DFT results

bare amorphous InGaZnO4, Cl atom (bonded to Ga of the surface) of reacted SiHCl3 (split into Cl2HSi (on O and Zn) and Cl (on Ga)), coverage 0.86 per nm² by r2SCAN+rVV10 (remark: one small patch, and a learned potential made the glass; other products may be lower) => bond length Cl-Ga (to the surface) 2.14 Å, height above the adsorbate-free surface's top heavy atom 0.7 Å
β-Si$_{3}$N$_{4}$(0001) surface with 6.0 NH$_{2}$ and 6.0 NH groups per nm², Cl atom (bonded to Ga; accepting an H bond from N; one of 3 alike) of intact adsorbed GaCl3, areal coverage of 0.67 per square nanometer by r2SCAN+rVV10 => bond length Cl-Ga 2.17 Å, hydrogen-bond length from H to its acceptor (accepted from N) 2.60 Å, height above the adsorbate-free surface's top heavy atom 2.5 Å
Si(100)-(2×1), with one Cl on each dimer atom, surface Cl atom (bonded to Ga of the adsorbate; 2.6 Å above the adsorbate-free surface's top heavy atom) beside reacted GaMe3 (split into C2H6ClGa (with Cl from the slab, with no bond to the surface) and CH3 (on Si)), coverage 0.85 per nm² by r2SCAN+rVV10 (remark: other products may be lower) => bond length Cl-Ga (to the adsorbate) 2.18 Å